r2SCAN+rVV10 gives scandium-doped Hf$_{0.5}$Zr$_{0.5}$O$_{2}$, monoclinic P21/c polymorph, 6.25% cation-site substitution, 1.56% of O sites vacant as compensation (clamped to the polar phase's (111) plane at -2% biaxial strain, in its own lowest orientation, one quasi-random Hf15Zr15Sc2O63 cell) (remark: the monoclinic phase is strongly distorted) a volume per cation site of 34.30 Å3 and an average biaxial film stress σ$_{f}$ (compressive negative) of -2.2 GPa. PBEsol ΔSCF on r2SCAN+rVV10 geometries gives a surface Al atom (bonded to 3 O, and to O of the adsorbate; 0.3 Å above the adsorbate-free surface's top heavy atom) beside intact adsorbed SiMe3(OMe) on pristine (0001) facet of α-phase Al$_{2}$O$_{3}$ (coverage 0.73 per nm²) (remark: its lab check passed, but had no case like this; at best metastable, as a reacted form is lower) a XPS chemical shift of Al 2p3/2 from the substrate component of -0.14 eV. r2SCAN meta-GGA predicts that Hf$_{0.5}$Zr$_{0.5}$O$_{2}$:Ba (Pca2₁, 3.12% cation-site substitution, 1.56% of O sites vacant for charge balance) ((001) film at 0% biaxial strain, one quasi-random Zr16Hf15BaO63 cell, single domain, axis 1 the long one and 3 along the polarization as counted from fluorite) (remark: not checked against measurements) has an e33 of -1.35 C m⁻², an e31 of -1.87 C m⁻², an e32 of -1.79 C m⁻², an e15 of -0.32 C m⁻² and an e24 of 0.59 C m⁻². r2SCAN-D4/SMD//B3LYP-D4 with no outer waters and a literature proton hydration energy gives [Ta(O$_{2}$)$_{2}$(OH)$_{2}$(H$_{2}$O)]⁻ = [Ta(O$_{2}$)$_{2}$(OH)$_{3}$]²⁻ + H⁺ (aqueous) (ligand, in any protonation state: peroxide) (remark: the same calculation in ωB97M-V/SMD missed its lab check; the method's mean absolute error on like measurements is 4.0 log units) an acidity constant pK_a at 25 °C of 9.6. HSE06 hybrid DFT predicts that rhenium in an interstitial position in elemental silicon-I (net spin 0 μB at charge +1 and 1 μB at charge 0) has a transition level ε(+/0) measured from the VBM of 0.77 eV and a donor ionization energy (+/0) of 0.36 eV. In the lab, Si (Fd-3m) shows a defect level below the conduction band of 0.35 eV (for Re, donor, probably interstitial). rev-vdW-DF2 gives the reaction HCl* + O* → OH* + Cl* on Ni/Si-terminated NiSi(111) precovered with 10.4 O per nm² (1.16 nm² cell) (remark: not checked against measurements; the surface itself rearranges; the layer rearranges into a lower form than its reference; an adsorbed state may be short-lived; the layer has a lower arrangement that the search missed; the search may have missed a lower arrangement of the layer; may include a further rebuilding of the surface) a ΔE of reaction with adsorbates at infinite separation of -0.64 eV. r2SCAN+rVV10 predicts that the band of the N-H stretch of NH bonded to Hf and Si (one mode per cell) at the reacting site after the step N-H* + HfCl4 → N-HfCl3* + HCl on NH$_{2}$-terminated α-cristobalite SiO$_{2}$(101) (4.9 NH$_{2}$/nm²) (1.6 nm² cell) (remark: one of several forms of this termination; the product may have lower forms) has an average length of the stretching bonds of 1.025 Å and a bond-parallel Cartesian force constant k$_{∥}$ between the two bonded atoms of 38.1 eV/Å². transition-state theory on ωB97M-V//r2SCAN+rVV10 predicts that the reaction N-H* + HfCl4 → N-HfCl3* + HCl (first ligand exchange) on aminated monoclinic HfO2(001), with 3.8 bridging NH2 and 3.8 bridging OH per nm² (1.06 nm² cell) (remark: r2SCAN+rVV10 missed its lab check on barriers; other bonds change too; the products lie above the transition state) has a log10 of the surface reaction rate constant in s⁻¹, starting from the adsorbed state, at 100 °C of -11.9, a log10 of the surface reaction rate constant in s⁻¹, starting from the adsorbed state, at 200 °C of -6.7, a log10 of the surface reaction rate constant in s⁻¹, starting from the adsorbed state, at 300 °C of -3.3 and a log10 of the surface reaction rate constant in s⁻¹, starting from the adsorbed state, at 400 °C of -0.9. r2SCAN on HSE06 geometries predicts that hafnium-site aluminum in hafnium zirconate [Pc] (polar orthorhombic phase, Hf and Zr in alternate (001) planes, charge +1, spin 1, about C1 symmetry, nucleus: O with 1 Hf at 2.02 Å, 1 Zr at 2.12 Å and 1 O at 2.26 Å, 2.78 Å from the atom with the most spin) (remark: a lower, rearranged state exists; in a test radical the isotropic part was over 25% off the all-electron value) has a Fermi contact hyperfine coupling a$_{iso}$ of ¹⁷O of -36.6 MHz and a ¹⁷O dipolar hyperfine coupling T (A∥ = a$_{iso}$ + 2T) of -45.0 MHz. r2SCAN+rVV10 gives the reaction SiH4 → SiH3* + H* (dissociative adsorption) on pristine Mo(110) surface (1.12 nm² cell) a zero-point energy correction to the activation energy from the adsorbed state of -0.02 eV, a zero-point vibrational contribution to the energy of the activated complex, relative to the separated reactants of -0.05 eV, a change in the pre-reaction adsorption energy on including ZPE of -0.02 eV and a zero-point energy correction to the reaction energy from the separated reactants to the product of -0.03 eV. r2SCAN+rVV10 predicts that polar orthorhombic (Pca21) ZrO2 with Ba on 6.25% of the cation sites and compensating vacancies on 3.12% of the O sites ((111) film at -2% biaxial strain, one quasi-random Zr30Ba2O62 cell) has a volume per cation site of 33.76 Å3, an average anion off-centring along the polar direction, relative to the fluorite sites of 0.313 Å and an average biaxial film stress σ$_{f}$ (compressive negative) of -7.5 GPa. B2GP-PLYP-D3(BJ)//ωB97X-D3(BJ) gives the gas-phase dissociative ionization e⁻ + WO2(NH2)2 → WO2(NH2)⁺ + NH2 + 2 e⁻ (remark: not checked against measurements) an E$_{th}$ (thermochemical, 0 K) of 12.82 eV. r2SCAN molecular dynamics gives the recoil ejection of Si(NH2) from the surface of β-phase Si$_{3}$N$_{4}$(0001) functionalized with 6.0 NH$_{2}$ nm⁻² and 6.0 NH nm⁻² (kick along the outward normal to the group Si(NH2) as a whole, which has 3 Si-N bonds to the surface and whose Si lies 2.27 Å below the highest atom, 1.50 nm² cell at 0 K, one trajectory after a recoil of 22.62 eV) a mag. moment on the Si(NH$_{2}$) (atomic spheres, 56.99 fs) of 0.01 μ_B, a mag. moment on the Si(NH$_{2}$) (atomic spheres, 70.96 fs) of 0.16 μ_B, a mag. moment on the Si(NH$_{2}$) (atomic spheres, 85.3 fs) of 0.26 μ_B and a mag. moment on the Si(NH$_{2}$) (atomic spheres, 98.78 fs) of 0.30 μ_B. PBEsol + dilute-defect thermodynamics gives the aluminum self-interstitial in OsAl [Pm$\bar{3}$m] (Al-Al dumbbell on Al's site, oriented about ⟨110⟩) (remark: not checked against measurements; uses lower magnetic states in which it wasn't relaxed) an apparent activation energy of defect formation at 300 °C in the perfectly stoichiometric compound of 5.88 eV, an apparent defect formation energy at 300 °C, 0.2 at.% excess Al of 5.33 eV and an apparent defect formation energy at 300 °C, 0.2 at.% excess Os of 6.44 eV. r2SCAN meta-GGA gives an O atom (bonded to 1 In and 3 Zn; 2.28 Å from the defect) at interstitial H (charge +1; as a hydroxyl; nearest metals In at 2.5 Å, Zn at 2.5 Å, Zn at 2.5 Å, Zn at 2.7 Å and In at 2.8 Å) in amorphous In-Ga-Zn oxide (In:Ga:Zn = 1:1:4) (remark: not checked against measurements; a learned potential made the glass; includes a lasting rearrangement of the glass; without the cell's charged background, about 0.2 eV higher per unit of positive charge; with the core hole its sign may differ) an initial-state contribution to the O 1s binding energy shift from the average over O atoms in the defect-free film of -0.30 eV and an initial-state chemical shift of the O 1s XPS binding energy from the same atom's defect-free value of -0.02 eV. RPBE//rev-vdW-DF2 gives the reaction RhO* → Rh* + O* on Rh(111) a forward activation barrier from the adsorbed reactant of 0.13 eV.